Simulation summary

Ta_Si in CoSi2(110) (Co/Si-terminated, site depth 3.8 Å) was studied in RPBE on rescaled rev-vdW-DF2 geometries (remark: the same calculation in rev-vdW-DF2 missed its lab check on pure metals), where its substitution energy (Ta taken from solid Ta, Si returned to solid Si) equals 0.46 eV.

Zn in place of one Si atom in the top plane of the Si-terminated C49-TiSi2(021) surface (axes a < c < b) was studied in r2SCAN+rVV10 on rescaled rev-vdW-DF2 geometries (remark: the same calculation in rev-vdW-DF2 missed its lab check on pure metals; the real surface would probably be partly covered by its own adatoms; metastable, as the impurity lies lower away from the site), where its substitution energy (Zn taken from solid Zn, Si returned to solid Si) equals 0.48 eV and its segregation energy (from the like site 5.4 Å deep, negative if this site is favored) equals -0.04 eV.

Zn in place of one Ti atom 0.4 Å below the Si/Ti-terminated TiSi(210) surface (axes b < c < a) was studied in r2SCAN+rVV10 on rescaled rev-vdW-DF2 geometries (remark: the same calculation in rev-vdW-DF2 missed its lab check on pure metals), where its substitution energy (Zn taken from solid Zn, Ti returned to solid Ti) equals 1.52 eV and its segregation energy (from the like site 5.1 Å deep, negative if this site is favored) equals -1.84 eV.

Within r2SCAN+rVV10 on rescaled rev-vdW-DF2 geometries, the Ru(10-10) slab with a single Ir-for-Ru substitution at 4.6 Å depth (remark: the same calculation in rev-vdW-DF2 missed its lab check on pure metals) is found to have a substitution energy (Ir taken from solid Ir, Ru returned to solid Ru) of -0.25 eV.

a single Ru-for-Si substitution in the surface plane of Ti5Si3(0001) with mixed Si/Ti termination was studied in RPBE on rescaled rev-vdW-DF2 geometries (remark: the same calculation in rev-vdW-DF2 missed its lab check on pure metals), where its substitution energy (Ru taken from solid Ru, Si returned to solid Si) equals 1.12 eV.

Within rev-vdW-DF2, the Zr_Si defect in the topmost plane of the Si-terminated (10-12) surface of TaSi2 (remark: this method missed its lab check on pure metals) is found to have a substitution energy (Zr taken from solid Zr, Si returned to solid Si) of 0.87 eV and a segregation energy (from the like site 4.2 Å deep, negative if this site is favored) of -0.84 eV.